{"compound": "amorphous oxide with a metal composition of In:Ga:Zn = 2:3:1", "system": "O atom (bonded to 2 In and 2 Ga; 3.05 Å from the defect) at interstitial H (charge -1; as a hydroxyl; nearest metals Ga at 2.4 Å, Ga at 2.5 Å, In at 2.6 Å, Ga at 2.8 Å and In at 3.2 Å)", "method": "DFT (r2SCAN)", "remark": "such values missed their lab check; a learned potential made the glass; the structure isn't a minimum in HSE06; metals trap two of the electrons, and in HSE06 such forms are almost never as stable as charge +1", "electric quadrupole coupling constant C_Q of the O-17 nucleus [MHz]": 2.27, "quadrupolar asymmetry": 0.23}
{"compound": "amorphous In-Ga-O with In:Ga = 1:5", "system": "O atom (bonded to 1 In and 2 Ga; 3.33 Å from the defect) at interstitial H (charge +1; as a hydroxyl; nearest metals Ga at 2.3 Å, In at 2.6 Å, Ga at 2.7 Å, In at 2.9 Å and In at 2.9 Å)", "method": "LAK on r2SCAN geometries", "remark": "such values missed their lab check; a learned potential made the glass; the sign means little, as η is near 1", "electric quadrupole coupling constant C_Q of the O-17 nucleus [MHz]": 4.94}